Computed values

Hf<sub>0.5</sub>Zr<sub>0.5</sub>O<sub>2</sub> (polar orthorhombic Pca2₁) doped with Cd on 9.38% of the cation sublattice and charge-balanced by vacancies on 4.69% of O sites, no applied stress, one quasirandom Zr<sub>15</sub>Hf<sub>14</sub>Cd<sub>3</sub>O<sub>61</sub> supercell, single-domain homogeneous reversal by way of the T phase (P4_2/nmc) by r2SCAN+rVV10 (remark: not checked against measurements; the polar phase is strongly distorted; a more distorted form of the stress-free polar phase is lower; the tetragonal structure is distorted; the reversed state isn't stable) → activation energy to reach the tetragonal phase 8.4 meV per formula unit
polar orthorhombic (Pca21) Hf0.5Zr0.5O2 with In on 18.8% of the cation sites and compensating vacancies on 4.69% of the O sites, stress-free, one quasi-random Hf13Zr13In6O61 cell, uniform polarization reversal through the tetragonal structure by r2SCAN+rVV10 (remark: not checked against measurements; the polar phase is strongly distorted; a more distorted form of the stress-free polar phase is lower; the tetragonal structure is distorted; the reversed state isn't stable) → activation energy to reach the tetragonal phase 24.5 meV per formula unit
polar orthorhombic (Pca21) ZrO2 with Al on 12.5% of the cation sites, Ti on 6.25% of the cation sites and compensating vacancies on 3.12% of the O sites, stress-free, one quasi-random Zr26Al4Ti2O62 cell, uniform polarization reversal through the tetragonal structure by HSE06 on r2SCAN+rVV10 geometries (remark: not checked against measurements; the tetragonal structure is distorted; the reversed state isn't stable) → activation energy to reach the tetragonal phase 9.3 meV per formula unit
HfO<sub>2</sub> (polar orthorhombic Pca2₁) doped with Mg on 9.38% of the cation sublattice and charge-balanced by vacancies on 4.69% of O sites, no applied stress, one quasirandom Hf<sub>29</sub>Mg<sub>3</sub>O<sub>61</sub> supercell, single-domain homogeneous reversal by way of the T phase (P4_2/nmc) by HSE06 on r2SCAN+rVV10 geometries (remark: not checked against measurements; the tetragonal structure is distorted; the reversed state isn't stable) → activation energy to reach the tetragonal phase 23.7 meV per formula unit
polar orthorhombic (Pca21) ZrO2 with Si on 6.25% of the cation sites and uncompensated vacancies on 3.12% of the O sites, stress-free, one quasi-random Zr30Si2O62 cell, uniform polarization reversal through the tetragonal structure by r2SCAN+rVV10 (remark: not checked against measurements; the reversed state isn't stable) → activation energy to reach the tetragonal phase 13.4 meV per formula unit
La,Ce-codoped polar orthorhombic (Pca2_1) Hf<sub>0.5</sub>Zr<sub>0.5</sub>O<sub>2</sub> with La on 12.5% and Ce on 6.25% of the cation sites and compensating vacancies on 3.12% of the O sites, no applied stress, one quasirandom Hf<sub>13</sub>Zr<sub>13</sub>La<sub>4</sub>Ce<sub>2</sub>O<sub>62</sub> supercell, single-domain homogeneous reversal by way of the T phase (P4_2/nmc) by r2SCAN+rVV10 (remark: not checked against measurements; the polar phase is strongly distorted; the tetragonal structure is distorted; the reversed state isn't stable) → activation energy to reach the tetragonal phase 7.9 meV per formula unit
ZrO<sub>2</sub> (polar orthorhombic Pca2₁) doped with Bi on 12.5% of the cation sublattice and charge-balanced by vacancies on 3.12% of O sites, no applied stress, one quasirandom Zr<sub>28</sub>Bi<sub>4</sub>O<sub>62</sub> supercell, single-domain homogeneous reversal by way of the T phase (P4_2/nmc) by r2SCAN+rVV10 (remark: not checked against measurements; the tetragonal structure is distorted; the reversed state isn't stable) → activation energy to reach the tetragonal phase 21.4 meV per formula unit
ZrO<sub>2</sub> (polar orthorhombic Pca2₁) doped with Be on 9.38% of the cation sublattice and charge-balanced by vacancies on 4.69% of O sites, no applied stress, one quasirandom Zr<sub>29</sub>Be<sub>3</sub>O<sub>61</sub> supercell, single-domain homogeneous reversal by way of the T phase (P4_2/nmc) by HSE06 on r2SCAN+rVV10 geometries (remark: not checked against measurements; a more distorted form of the stress-free polar phase is lower; the tetragonal structure is distorted; the reversed state isn't stable) → activation energy to reach the tetragonal phase 14.4 meV per formula unit
polar orthorhombic (Pca21) Hf0.5Zr0.5O2 with Be on 6.25% of the cation sites and compensating vacancies on 3.12% of the O sites, stress-free, one quasi-random Hf15Zr15Be2O62 cell, uniform polarization reversal through the tetragonal structure by r2SCAN+rVV10 (remark: not checked against measurements; the tetragonal structure is distorted; the reversed state isn't stable) → activation energy to reach the tetragonal phase 21.7 meV per formula unit
polar orthorhombic (Pca21) ZrO2 with La on 12.5% of the cation sites and compensating vacancies on 3.12% of the O sites, with the dopants clustered on neighbouring sites, stress-free, Zr28La4O62 cell, uniform polarization reversal through the tetragonal structure by r2SCAN+rVV10 (remark: not checked against measurements; the polar phase is strongly distorted; the tetragonal structure is distorted; the reversed state isn't stable) → activation energy to reach the tetragonal phase 7.3 meV per formula unit
Hf<sub>0.5</sub>Zr<sub>0.5</sub>O<sub>2</sub> (polar orthorhombic Pca2₁) doped with Mg on 3.12% of the cation sublattice and charge-balanced by vacancies on 1.56% of O sites, uniform switching through the tetragonal structure, (111) film, ε<sub>biax</sub> = +3%, one quasirandom Zr<sub>16</sub>Hf<sub>15</sub>MgO<sub>63</sub> cell by HSE06 on r2SCAN+rVV10 geometries (remark: not checked against measurements; the tetragonal structure is distorted; the reversed state isn't stable) → activation energy to reach the tetragonal phase 20.0 meV per formula unit
Hf<sub>0.5</sub>Zr<sub>0.5</sub>O<sub>2</sub> (polar orthorhombic Pca2₁) doped with Mg on 9.38% of the cation sublattice and charge-balanced by vacancies on 4.69% of O sites, no applied stress, one quasirandom Zr<sub>15</sub>Hf<sub>14</sub>Mg<sub>3</sub>O<sub>61</sub> supercell, single-domain homogeneous reversal by way of the T phase (P4_2/nmc) by r2SCAN+rVV10 (remark: not checked against measurements; the reversed state isn't stable) → activation energy to reach the tetragonal phase 9.0 meV per formula unit
polar orthorhombic Hf<sub>0.5</sub>Zr<sub>0.5</sub>O<sub>2</sub> containing Ge on 6.25% of cation sites and uncompensated V_O on 3.12% of O sites, no applied stress, one quasirandom Hf<sub>15</sub>Zr<sub>15</sub>Ge<sub>2</sub>O<sub>62</sub> supercell, single-domain homogeneous reversal by way of the T phase (P4_2/nmc) by HSE06 on r2SCAN+rVV10 geometries (remark: not checked against measurements; the tetragonal structure is distorted; the reversed state isn't stable) → activation energy to reach the tetragonal phase 28.3 meV per formula unit
Y,Ge-codoped polar orthorhombic (Pca2_1) HfO<sub>2</sub> with Y on 12.5% and Ge on 6.25% of the cation sites and compensating vacancies on 3.12% of the O sites, no applied stress, one quasirandom Hf<sub>26</sub>Y<sub>4</sub>Ge<sub>2</sub>O<sub>62</sub> supercell, single-domain homogeneous reversal by way of the T phase (P4_2/nmc) by HSE06 on r2SCAN+rVV10 geometries (remark: not checked against measurements; the tetragonal structure is distorted; the reversed state isn't stable) → activation energy to reach the tetragonal phase 23.4 meV per formula unit
Hf<sub>0.5</sub>Zr<sub>0.5</sub>O<sub>2</sub> (polar orthorhombic Pca2₁) doped with Ga on 12.5% of the cation sublattice and charge-balanced by vacancies on 3.12% of O sites, no applied stress, one quasirandom Hf<sub>14</sub>Zr<sub>14</sub>Ga<sub>4</sub>O<sub>62</sub> supercell, single-domain homogeneous reversal by way of the T phase (P4_2/nmc) by HSE06 on r2SCAN+rVV10 geometries (remark: not checked against measurements; the tetragonal structure is distorted; the reversed state isn't stable) → activation energy to reach the tetragonal phase 12.0 meV per formula unit
HfO<sub>2</sub> (polar orthorhombic Pca2₁) doped with Nd on 12.5% of the cation sublattice and charge-balanced by vacancies on 3.12% of O sites, no applied stress, one quasirandom Hf<sub>28</sub>Nd<sub>4</sub>O<sub>62</sub> supercell, single-domain homogeneous reversal by way of the T phase (P4_2/nmc) by HSE06 on r2SCAN+rVV10 geometries (remark: not checked against measurements; the polar phase is strongly distorted; the tetragonal structure is distorted; the reversed state isn't stable) → activation energy to reach the tetragonal phase 19.7 meV per formula unit
Hf<sub>0.5</sub>Zr<sub>0.5</sub>O<sub>2</sub> (polar orthorhombic Pca2₁) doped with Er on 12.5% of the cation sublattice and charge-balanced by vacancies on 3.12% of O sites, no applied stress, one quasirandom Hf<sub>14</sub>Zr<sub>14</sub>Er<sub>4</sub>O<sub>62</sub> supercell, single-domain homogeneous reversal by way of the T phase (P4_2/nmc) by r2SCAN+rVV10 (remark: not checked against measurements; the reversed state isn't stable) → activation energy to reach the tetragonal phase 19.6 meV per formula unit
polar orthorhombic (Pca21) ZrO2 with Ga on 6.25% of the cation sites, Sc on 6.25% of the cation sites and compensating vacancies on 3.12% of the O sites, stress-free, one quasi-random Zr28Ga2Sc2O62 cell, uniform polarization reversal through the tetragonal structure by r2SCAN+rVV10 (remark: not checked against measurements; the polar phase is strongly distorted; the tetragonal structure is distorted; the reversed state isn't stable) → activation energy to reach the tetragonal phase 2.6 meV per formula unit
Hf<sub>0.5</sub>Zr<sub>0.5</sub>O<sub>2</sub> (polar orthorhombic Pca2₁) doped with Lu on 18.8% of the cation sublattice and charge-balanced by vacancies on 4.69% of O sites, no applied stress, one quasirandom Hf<sub>13</sub>Zr<sub>13</sub>Lu<sub>6</sub>O<sub>61</sub> supercell, single-domain homogeneous reversal by way of the T phase (P4_2/nmc) by HSE06 on r2SCAN+rVV10 geometries (remark: not checked against measurements; the polar phase is strongly distorted; the tetragonal structure is distorted; the reversed state isn't stable) → activation energy to reach the tetragonal phase 15.4 meV per formula unit
polar orthorhombic ZrO<sub>2</sub> containing Si on 6.25% of the cation sites in a planar arrangement, adjacent cation planes normal to the b axis being filled in turn, mechanically free, Zr<sub>30</sub>Si<sub>2</sub>O<sub>64</sub> cell, homogeneous polarization reversal along the pathway through the tetragonal polymorph by r2SCAN+rVV10 (remark: not checked against measurements; the reversed state isn't stable) → activation energy to reach the tetragonal phase 5.7 meV per formula unit
polar orthorhombic (Pca21) HfO2 with Gd on 12.5% of the cation sites, Ti on 6.25% of the cation sites and compensating vacancies on 3.12% of the O sites, stress-free, one quasi-random Hf26Gd4Ti2O62 cell, uniform polarization reversal through the tetragonal structure by HSE06 on r2SCAN+rVV10 geometries (remark: not checked against measurements; the polar phase is strongly distorted; the tetragonal structure is distorted; the reversed state isn't stable) → activation energy to reach the tetragonal phase 39.4 meV per formula unit
ZrO<sub>2</sub> (polar orthorhombic Pca2₁) doped with Al on 6.25% of the cation sublattice and charge-balanced by vacancies on 1.56% of O sites, uniform switching through the tetragonal structure, (111) film, ε<sub>biax</sub> = -1%, one quasirandom Zr<sub>30</sub>Al<sub>2</sub>O<sub>63</sub> cell by r2SCAN+rVV10 (remark: not checked against measurements; the polar phase is strongly distorted; the reversed state isn't stable) → activation energy to reach the tetragonal phase 5.0 meV per formula unit
polar orthorhombic (Pca21) ZrO2 with La on 6.25% of the cation sites, Al on 6.25% of the cation sites and compensating vacancies on 3.12% of the O sites, stress-free, one quasi-random Zr28La2Al2O62 cell, uniform polarization reversal through the tetragonal structure by HSE06 on r2SCAN+rVV10 geometries (remark: not checked against measurements; the polar phase is strongly distorted; the reversed state isn't stable) → activation energy to reach the tetragonal phase 0.4 meV per formula unit
polar orthorhombic (Pca21) ZrO2 with Ca on 3.12% of the cation sites and compensating vacancies on 1.56% of the O sites, (111) film at -3% biaxial strain, one quasi-random Zr31CaO63 cell, uniform polarization reversal through the tetragonal structure by r2SCAN+rVV10 (remark: not checked against measurements; the tetragonal structure is distorted; the reversed state isn't stable) → activation energy to reach the tetragonal phase 13.5 meV per formula unit